Computed values

Within r2SCAN molecular dynamics, the recoil ejection of GeCl from the surface of Cl-covered Si0.5Ge0.5(100)(2×1) (two Cl per dimer, one on each atom) (kick along the outward normal to the group GeCl as a whole, which has 1 Ge-Ge and 2 Ge-Si bonds to the surface and whose Ge lies 2.07 Å below the highest atom, 1.22 nm² cell at 0 K, one trajectory after a recoil of 7.664 eV) is found to have a vertical displacement of GeCl at 15.04 fs of 0.540 angstrom, a vertical displacement of GeCl at 30.61 fs of 1.05 angstrom, a vertical displacement of GeCl at 48.22 fs of 1.52 angstrom, a vertical displacement of GeCl at 72.8 fs of 2.08 angstrom, a vertical displacement of GeCl at 96.65 fs of 2.55 angstrom and a vertical displacement of GeCl at 124.47 fs of 3.05 angstrom.